First-principles data

compound & symmetry & system & functional & remark & result \\
\hline
amorphous indium gallium zinc oxide with an atomic ratio of In:Ga:Zn = 1:3:6 & - & O atom (neighbours Zn at 1.95 Å (which has 4 O), Zn at 1.97 Å (4 O), In at 2.14 Å (5 O), In at 2.28 Å (4 O); 3.15 Å from the defect) at an O vacancy (charge 0; the missing O was bonded to 3 In and 1 Zn; nearest metals In at 2.0 Å, Zn at 2.4 Å, In at 2.5 Å, In at 2.5 Å and In at 3.0 Å) & LAK ΔSCF on r2SCAN geometries & not checked against measurements; a learned potential made the glass; it may ionize in a larger cell & core-level O 1s binding-energy shift (relative to its element's mean in the defect-free film) -0.60 eV \\
a free-standing (11-20) film of 8 cation layers cut from hexagonal (P-3m1) La2O3 & - & indexed on a 3.9 × 3.9 × 6.1 Å cell, with 2 H2O taken up on each face per 41 Å² cell & r2SCAN+rVV10 & the same calculation in HSE06 missed its lab check; sensitive to the arrangement of H; the k-mesh can miss a band edge & ionisation energy (from the bulk band edge, mean of both faces) 4.91 eV \\
Ni$_2$Al$_3$ & P$\bar{3}$m1, no. 164 & vacancy-assisted Ti migration, substitutional on the Al site, paired with an Al vacancy, chemical potentials limited by the elemental phases or spontaneous vacancy formation, competing compounds neglected & RPBE on r2SCAN geometries & the same calculation in r2SCAN missed its lab check; an upper bound; diffusion in real samples may be far faster & activation energy of diffusion with equilibrium vacancies (Ni-rich) 2.38 eV; activation energy of diffusion with equilibrium vacancies (Al-rich) 3.37 eV \\
reaction CO* → C* + O* on Si-terminated NiSi$_2$(111) precovered with 15.6 Si per nm² & - & A = 1.15 nm² & optB88-vdW//rev-vdW-DF2 & the same calculation in rev-vdW-DF2 missed its lab check on clean surfaces' barriers; the barrier may be too high, as the path starts above the reactants' lowest state; the surface itself rearranges & activation barrier from the adsorbed reactant 0.80 eV; energy of the transition state relative to the gas-phase reactant 0.66 eV \\
bare iridium (111) substrate & - & band of the bend of CH bonded to two C, Ir and Pt (mixed with the C-C stretch of CH bonded to two C, Ir and Pt; C-C stretch of C bonded to three C and Pt; the highest in wavenumber of 5 such; one mode per cell) at the reacting site after the step Pt(MeCp)Me3 → C9H15Pt* + H* (Pt(MeCp)Me3 dissociates at a C-H bond of the ring's methyl), simulation cell of 1.0 nm² & DFT-PBEsol & not checked against measurements; the product may have lower forms & infrared intensity (per cell, field normal to the surface) 0.0 km/mol \\
cleavage of the Si–O bond in the Sn silicate model cluster SiF$_3$-OSn(OH)$_3$ by aqueous OH⁻ & - & 3 added explicit waters, c(etchant) = 1 mol/L, along the associative path & ωB97M-V/C-PCM//B3LYP-D4 & this method missed its lab check; includes the metal's uptake of water; the metal may hold too few waters; forms with a further bridge, which can be much lower, were left out & Gibbs energy of the third intermediate relative to the separated reactants (adduct, 25 °C) -122.6 kJ/mol; Gibbs energy of the fourth intermediate relative to the separated reactants (adduct, 25 °C) -118.5 kJ/mol; Gibbs energy of the fifth transition state relative to the separated reactants (Si-O breaks, 25 °C) -93.3 kJ/mol; Gibbs energy of the product complex relative to the separated reactants (25 °C) -112.0 kJ/mol \\
O$_3$ on Rh(211) with 2.8 preadsorbed CH$_2$CHCH$_2$ per nm² & - & A = 1.07 nm² & rev-vdW-DF2 & this method missed its lab check on clean surfaces; an adsorbed state may be short-lived; it may split as it lands & adsorption energy (negative if bound) -2.72 eV; change in adsorption energy from the clean surface (positive if weaker) 0.32 eV \\
Ge-decorated Mo(110)–bcc Ta(110) coincidence interface & - & substitutional solute on the most compressed Mo site, one solute atom per 0.63 nm² of interface, 9:8 surface-cell coincidence, in-plane rotation of 19.5°, in-plane strains of 1.1% and 1.1% in Ta & DFT-r2SCAN & not checked against measurements; an idealized interface, with no sites tried inside the Ta; an atom of the conductor has entered the other material & segregation energy from a substitutional site in bulk Mo (negative if bound) -0.02 eV \\
InGaZnO$_4$ (space group R3m) doped with 1.4×10²¹ cm⁻³ Br on 2.78% of the O sites & - & Ga and Zn in separate layers, periodic neutral dopants, site beside 1 Ga and 3 Zn, undoped r2SCAN lattice, site symmetry m, no SOC & DFT-r2SCAN & not checked against measurements & number of free electrons per dopant 1 \\
antipolar Pbca Hf$_{0.5}$Zr$_{0.5}$O$_2$ co-doped with 12.5% Gd on the cation sublattice and 6.25% F on the anion sublattice & - & 0 GPa, Hf$_{14}$Zr$_{14}$Gd$_4$O$_{60}$F$_4$ quasirandom supercell, single configuration & HSE06 on r2SCAN+rVV10 geometries & not checked against measurements & energy relative to the polar Pca21 phase -7.1 meV per formula unit \\
amorphous In-Ga-Zn oxide (In:Ga:Zn = 5:1:6) & - & O atom (bonded to 2 In and 2 Zn; 3.42 Å from the defect) at an O vacancy with one H 2.5 Å away (charge -1; as H on metal; the missing O was bonded to 2 In and 2 Zn; the metals nearest to the vacant site are In at 1.6 Å, In at 1.9 Å, In at 2.5 Å, Zn at 2.5 Å and Zn at 2.8 Å) & LAK on r2SCAN geometries & such values missed their lab check; a learned potential made the glass; it may ionize in a larger cell; metals trap two of the electrons, and in HSE06 such forms are almost never as stable as charge +1; includes a lasting rearrangement of the glass & quadrupole coupling C_Q of ¹⁷O 3.58 MHz \\
O_i point defect near the interface of a-ZrO$_2$ on a-Al$_2$O$_3$ & - & d = 5.3 Å into a-ZrO$_2$ (interface 1), coordination 1 O + 2 Zr for charge +2 and 3 Zr for charge -2 & DFT-HSE06 & one site in one model & net spin moment (charge state +1) 1 μB; length of the O atom's shortest bond, to O (charge state +1) 1.289 Å; intrinsic atomic orbital (IAO) charge of the O atom (charge state +1) -0.21 e; largest Hirshfeld spin of one atom, on O (charge state +1) 0.47 μB \\
BeTe & F-43m & (100) surface, 19.8 Å slab, with a stepped cut in a cell of 5.66 × 5.66 Å, for the Be atom 1.54 Å below the outermost atom & DFT-r2SCAN & the clean faces are a reconstruction, which may need heat to form; may depend on the slab's thickness & Bader charge 1.51 e; shortest Be-Te distance 2.463 Å \\
bare r-SnO$_2$(110) (r = rutile) & - & reaction Sn(acnac)2* + Hacnac(g) → Sn(acnac)3* + H* (on O) (acnac = 4-iminopent-2-en-2-olate) at a top Sn atom (originally bonded to 5 O), cell area 1.29 nm² & r2SCAN+rVV10 & not checked against measurements; a state may be metastable; crowded by its periodic images; sensitive to the slab's thickness & reaction energy of the ligand's uptake -1.47 eV \\
SiF$_2$I$_2$ on the Mo/Si-terminated (110) surface of tetragonal MoSi$_2$ & - & - & rev-vdW-DF2 & - & zero-point energy change on adsorption -0.01 eV; net Bader charge on the adsorbate -0.69 e; work function change on adsorption (one adsorbate per 1.25 nm²) 0.52 eV; highest harmonic wavenumber of the adsorbate 805 cm-1 \\
hydrogen-terminated germanium (100)-(2×1) with one hydrogen atom at each end of every dimer & - & band of the C-C stretch of CH3 bonded to C (mixed with the rock of CH3 bonded to C; the higher in wavenumber of 2 such; one mode per cell) at the reacting site after the step Ge-H* + Hf(NEtMe)4 → Ge-Hf(NEtMe)3* + HNEtMe, simulation cell of 1.3 nm² & DFT-PBEsol & the product may have lower forms & mean length of the stretching bonds 1.524 Å \\
3-atom Au cluster on CH$_3$-covered Si(111) with full coverage of one CH$_3$ on each top-layer Si atom & - & - & r2SCAN+rVV10 & this method missed its lab check; reactions weren't searched for, so a lower one may exist & energy of a form that breaks surface bonds, relative to the lowest intact form -1.08 eV \\
α-cristobalite SiO$_2$(101) surface with 4.9 single silanol groups per nm² & - & surface O atom (bonded to Si, and to Hf of the adsorbate; 0.3 Å below the adsorbate-free surface's top heavy atom) beside the adsorbed product of the step O-Hf(NEt2)3* + H → O-Hf(NEt2)2* + HNEt2 (earlier: Hf(NEt2)4 binds at O-H and loses NEt2 as HNEt2), 0.61 nm⁻² coverage & r2SCAN+rVV10 & the product may have lower forms & bond length O-Si 1.59 Å; bond length O-Hf (to the adsorbate) 1.97 Å \\
the reactant complex of the gas-phase protolysis RhF6 + CH3CH(CH3)OH → Rh(CH3CH(CH3)O)F5 + HF & - & quartet & ωB97X-D3(BJ) & - & entropy at 298 K and 1 bar relative to the separated reactants -135.8 J/(mol K); total Hirshfeld charge on the first reactant's atoms -0.48 e; net spin population on the first reactant's atoms 2.00 \\
dinickel silicide & Pnma, no. 62 & Co$_2$Si-type, b < a < c, uniaxial tension along [100], all other stress components relaxed & DFT-r2SCAN & this method missed its lab check & ideal tensile strength (first peak of the true stress) 4.74 GPa; ratio of the ideal strength to the Young's modulus 0.032 \\
a-WO$_3$ & - & reaction W-O + H2 → W-H + H-O of one molecule with one W-O bond, at one 1.7 Å bond picked for a low product, with the attacked W bonded to 4 O, and the leaving O to 1 W & transition-state theory on r2SCAN+rVV10 & not checked against measurements; a learned potential made the glass; its cells are open ones, with large voids; may be several orders of magnitude too high; the search is unsure in glasses with a metal; reducing the cations instead may be far more favourable; the attacked bond doesn't fully break; no tunnelling or back reaction & log10 of the rate constant in s⁻¹ (once the molecule is beside the bond, 25 °C) -12.4; log10 of the rate per bond in s⁻¹ (in equilibrium with the gas at 1 bar, 25 °C) -16.2 \\
monoclinic gallium sesquioxide & - & substitutional Al on the Ga site neighboring substitutional Li on the Ga site, charge -1, spin 1/2, on the Ga site with 4 O at a mean 1.84 Å and the Ga site with 6 O at a mean 2.00 Å, about C1 symmetry, nucleus: Al with 6 O at 1.78 to 2.05 Å, part of the defect, 4.31 Å from the atom with the most spin & PBEsol on HSE06 geometries & - & quadrupole coupling eQVzz/h of ²⁷Al -7.29 MHz; net spin on the atom (in its Voronoi cell) 0.000 electrons \\
Ru(10$\bar{1}$1) with N at the transition state for inward diffusion & - & 10.6 nitrogen atoms per square nanometre adsorbed (7 per cell), the most weakly bound one between its most stable site up to 2.15 Å deep and its most stable site 2.15 to 4.3 Å deep, the others staying on the surface & rev-vdW-DF2 & - & largest displacement of a host atom (in the cell, from all its N atoms together) 0.32 Å; strain energy of the host lattice (in the cell, from all its N atoms together) 3.08 eV \\
slab of hexagonal wurtzite Al$_{0.67}$Sc$_{0.33}$N(0001) in contact on both sides with the (0001) surface of short-circuited ruthenium electrodes & - & 8 cation planes thick, ordered alloy with zigzag chains of the rarer cation, hcp Ru strained to fit the film, abrupt single-domain model, with 1/3 N added for each outermost cation at its top interface & r2SCAN+rVV10 & not checked against measurements; such voltages were far off in lab checks, mostly with the wrong sign & built-in voltage (top electron barrier minus bottom, at zero displacement field) 0.39 V \\
amorphous In-Ga-Zn oxide (In:Ga:Zn = 2:1:3) & - & O atom (bonded to 1 In, 1 Ga and 2 Zn; 3.87 Å from the defect) at interstitial H (charge -1; as a hydroxyl; nearest metals Zn at 2.4 Å, Ga at 2.4 Å, In at 2.6 Å, In at 2.8 Å and Zn at 3.0 Å) & DFT-r2SCAN & such values missed their lab check; a learned potential made the glass; metals trap two of the electrons, and in HSE06 such forms are almost never as stable as charge +1 & quadrupole coupling C_Q of ¹⁷O -2.09 MHz; field-gradient asymmetry η 0.86 \\
4H-SiC & P63mc & As on Si's site next to interstitial C, in its lowest form at each charge & DFT-HSE06 & not checked against measurements & lowest principal value of the elastic dipole (positive if it expands the crystal) (charge 0) 8.7 eV; middle principal value of the elastic dipole (positive if it expands the crystal) (charge 0) 12.1 eV; highest principal value of the elastic dipole (positive if it expands the crystal) (charge 0) 38.8 eV \\
reaction ScCp3(g) + SiH3CH3(g) → ScSi(s) + 43/14 CpH(g) + 9/14 CH4(g) & - & - & ωB97M(2) with measured sublimation enthalpies and rev-vdW-DF2's formation energy of the solid & the same calculation in ωB97M-V missed its lab check & reaction enthalpy at 298 K 1.81 eV \\
NH$_2$O⁻ attack on SiH(GeH$_3$)$_2$–H (molecular model of SiGe) in water with rupture of the Si–H bond & - & 3 additional explicit waters, etchant concentration 1 mol/L, associative mechanism, alternative to the lowest-energy path located & ωB97M-V/C-PCM//B3LYP-D4 & this method missed its lab check; rough, as a constrained structure stands in for a saddle & Gibbs energy barrier at 25 °C (largest rise from the reactants or any minimum reached first) 70.8 kJ/mol \\
Cl/Mg(0001) (single adatom) & - & - & transition-state theory on PBEsol with r2SCAN+rVV10's prefactor & the same calculation in r2SCAN+rVV10 missed its lab check on barriers & rate per path of hopping in the easiest direction (25 °C) 1.2e+10 s⁻¹; rate per path of hopping in the easiest direction (100 °C) 3.6e+10 s⁻¹; rate per path of hopping in the easiest direction (250 °C) 1.2e+11 s⁻¹ \\
P on Si's site with added H near the interface of HfO2 on Si(001) & - & 0.4 Å into the Si from interface 1, the upper (001) face of Si against HfO2 & DFT-HSE06 & one site in one model; the passivant doesn't stay bonded at the defect; this method missed its lab check & isotropic P-31 hyperfine coupling of the atom with the most spin (charge state -1) 145.7 MHz \\
hydroxylated m-ZrO$_2$(001) surface at a bridging OH coverage of 7.5 nm⁻² & - & gain peak (mostly the O-H stretch of hydrogen-bonded OH bonded to two Zr; the lower in wavenumber of 2 such) in the infrared difference spectrum (after less before, reacting groups only, field normal to the surface, 20 cm-1 line width) of the step O-H* + MoO2Cl2 → O-MoO2Cl* + HCl, simulation cell of 1.1 nm² & r2SCAN+rVV10 & not checked against measurements; the product may have lower forms & infrared intensity gained (per cell, as that of one line of the same height) 2.1 km/mol \\
pentatitanium trisilicide & P6$_3$/mcm, no. 193 & interstitial S (S$_{i}$) diffusion, slowest axis, ∥ (001) plane & PBEsol + harmonic transition-state theory on rescaled r2SCAN geometries and vibrations & not checked against measurements; a lower path may have been missed & log10 of the diffusivity in m²/s (100 °C) -87.0; log10 of the diffusivity in m²/s (400 °C) -50.3; log10 of the diffusivity in m²/s (800 °C) -33.4; activation energy of diffusion (Arrhenius slope at 400 °C) 6.09 eV; log10 of the diffusion prefactor D0 in m²/s (400 °C) -4.7 \\